First-principles data

[r2SCAN] cubic CoSi (space group P213), He bound to the Co vacancy, He coordinated by 7 Si and 6 Co: nearest He–Si separation = 2.29 Å, nearest He–Co separation = 2.63 Å, distance from He to the nearest ideal Co lattice site (vacant) = 0.06 Å